DFT results

Calculations on Y2AuAg3 (P4mm) with TM yield a DOS within ~0.2 eV of EF of 0.404 states/eV per atom.
Calculations on Au4Zn2Al (I4/mmm, No. 139) (+0.8% isotropic strain within the (001) plane) with r²SCAN (remark: doubtful) yield an E(ε) − E(0) of 0.402 meV atom⁻¹.
Calculations on B6As5Sb (Cm, No. 8) (-1% isotropic strain within the (001) plane) with GFN1-xTB (tight binding) yield a theoretical band gap Eg of 0.83 eV.
Calculations on TlGaF6 (R-3, No. 148) (in the InGaF6 lattice) with GW (G0W0 from r²SCAN) yield a theoretical direct gap Eg,dir of 6.201 eV.
Calculations on La3Cu4In4 (I-43m, No. 217) with PET-OMat-S (machine-learned potential) yield a lowest zone-centre optic mode frequency (negative when imaginary) of 54.16 cm-1.
With PET-OMAD-S (machine-learned potential), we obtain for In3AlP3As (Pm) a mean atomic volume of 24.7 Å³/atom.
With mBEEF, we obtain for Fe5Al2 (R-3m, No. 166) (remark: doubtful: it includes the strain energy of another functional's geometry) a heat of formation of -0.26 eV atom⁻¹.
With HSE, we obtain for Zn4SeSTe2 (Ama2, No. 40) a theoretical band gap Eg of 1.93 eV.
With HSE, we obtain for Li4OBr2 (I4/mmm, No. 139) ((110) in-plane biaxial strain of +2%, no out-of-plane cell relaxation) (remark: doubtful) a mh* (harmonic average over directions) of 2.193 m₀.
Calculations on Pd3Ni4 (Imm2, No. 44) (without spin polarization) with GGA-PBEsol yield a DOS within ~0.4 eV of EF of 2.168 states/eV per atom and a relative energy E_rel (FM-initialized state taken as zero) of 69.65 meV per Ni atom.
Calculations on Hf3Zr2TiAu6 (Cmm2) with GGA-PBEsol yield a DOS within ~0.4 eV of EF of 0.526 states/eV per atom.
With vdW-DF3-opt2, we obtain for PdAg (Fd-3m, No. 227) a DOS within ~0.2 eV of EF of 0.568 states/eV per atom.
With PET-OMAD-S (machine-learned potential), we obtain for BaAg2HfSe4 (I222) a mean atomic volume of 26.9 Å³/atom.
With r²SCAN+D3(BJ), we obtain for C3H5F5NNb (Pna2_1, No. 33) (remark: without LO-TO splitting) a highest-frequency Γ mode without LO–TO splitting of 3168 cm-1.
Calculations on Ca2HfTiO6 (I4/m, No. 87) (3 GPa) with r²SCAN (remark: doubtful) yield a mh* (harmonic average over directions) of 0.735 m₀.
With r²SCAN, we obtain for N3Cl (Cmc21) (at 4 GPa) a theoretical band gap Eg of 2.40 eV.
Calculations on PbGe3SSe3 (Cm) (-2.25% uniaxial strain along [010]) with HSE yield a theoretical band gap Eg of 0.59 eV.
Calculations on CdSn4Se5 (I4/mmm) with GGA-PBEsol yield a mean atomic volume of 25.6 Å³/atom.
With GGA-PBEsol, we obtain for Sr3NiSb2O9 (P-3m1) a mean atomic volume of 12.6 Å³/atom.
Calculations on phi-AgIn2 (ε_[001] = +1.5%, uniaxial) with GGA-PBEsol yield a theoretical band gap Eg of 0.00 eV. As measured, unstrained AgIn2 (C16, I4/mcm) has a band gap of 0 eV (a metal, no gap).
Calculations on CdZn3Se2Te2 (Pmm2) with HSE yield a theoretical band gap Eg of 1.77 eV.
Calculations on C10H4F3NO2S (P21/c) (at 8 GPa) with optB88-vdW (remark: doubtful) yield a mh* (harmonic average over directions) of 4.561 m₀.
Calculations on MnFe4Pd2Ni (P4/mmm, No. 123) (ε_[100] = +2.4%, uniaxial) with GGA-PBEsol yield a spectral reflectance at 589 nm of 63.69 %, an index of refraction at 589 nm of 2.986 and an index of refraction at 193 nm of 1.052.
Calculations on C4Cl4S3 (P-1, No. 2) (2 GPa) with HSE06+D3 yield a theoretical direct gap Eg,dir of 3.147 eV and a mh* (harmonic average over directions) of 3.432 m₀.